Simulation summary

Crystal; Method; Remark; Hole barrier from the film into the substrate [eV]; Electron barrier from the substrate into the film [eV]
F-43m GaSb(100) on P63cm YInO3(10-10); r2SCAN+rVV10 with HSE06 band edges; -; 3.35; 0.393
Li3TaO4(001) grown on SrTiO3(100); r2SCAN+rVV10 with HSE06 band edges; -; -0.612; 2.21
Ba3P4(100) grown on TiO2(100) (P4_2/mnm), coincidence cell 2; r2SCAN+rVV10 with HSE06 band edges; -; 2.64; 0.334
ScPdSb(110) grown on Si(110); r2SCAN+rVV10 with HSE06 band edges; -; 0.597; -0.119
I23 Bi12GeO20(100) on P21/c TaON(100); r2SCAN+rVV10 with HSE06 band edges; -; -0.215; 0.0786
GdInO3(10-10) grown on BP(100); r2SCAN+rVV10 with HSE06 band edges; 4f levels left out; -2.61; -1.02
NaBr(110) grown on InP(110), coincidence cell 2; r2SCAN+rVV10 with HSE06 band edges; -; -2.24; 1.72
Cs2S(001) grown on TeO3(10-11); r2SCAN+rVV10 with HSE06 band edges; -; 2.89; 2.96
hexagonal BN(0001) grown on Ba5Sb4(100); r2SCAN+rVV10 with HSE06 band edges; -; -2.83; 1.97
ScPO4(110) grown on SrTiO3(100); r2SCAN+rVV10 with HSE06 band edges; -; -1.18; 2.19
PtP2(100) grown on orthorhombic BaTiO3(100); r2SCAN+rVV10 with HSE06 band edges; -; 2.59; 0.827
PbTe(111) grown on KSmS2(0001); r2SCAN+rVV10 with HSE06 band edges; 4f levels left out; 1.48; -1.23
AlInAs2(001) [zincblende (100)] grown on InPS4(100); r2SCAN+rVV10 with HSE06 band edges; -; 2.01; -0.0556
InAs(110) grown on BeO(10-10), coincidence cell 2; r2SCAN+rVV10 with HSE06 band edges; -; 3.54; -5.76
Ga2AsP(001) [zincblende (100)] grown on CdCN2(01-12); r2SCAN+rVV10 with HSE06 band edges; -; 1.57; -0.270
RuGa2(111) grown on CaH2(011); r2SCAN+rVV10 with HSE06 band edges; -; 3.36; -0.179
NaF(100) grown on InGaSb2(001) [zincblende (100)]; r2SCAN+rVV10 with HSE06 band edges; -; -5.84; 2.89
InGaSb2(100) [zincblende (110)] grown on MoSe2(0001); r2SCAN+rVV10 with HSE06 band edges; -; 0.840; -0.449
LaSeF(0001) grown on SrV2O6(100); r2SCAN+rVV10 with HSE06 band edges; -; 2.14; 0.383
Pnnm RuP2(001) on P63/mmc WSe2(0001), fit 2; r2SCAN+rVV10 with HSE06 band edges; -; 0.209; -0.161
BaSnO3(100) grown on MoSe2(0001); r2SCAN+rVV10 with HSE06 band edges; -; -1.03; 0.155
Pmn21 AgCd2GaS4(100) on P213 RuSi(100); r2SCAN+rVV10 with HSE06 band edges; -; -1.08; 0.446
Te3SeO8(001) grown on ZnSiN2(100); r2SCAN+rVV10 with HSE06 band edges; -; -1.03; -1.99
ThOS(001) grown on BaSnO3(100), coincidence cell 3; r2SCAN+rVV10 with HSE06 band edges; -; 1.16; 0.423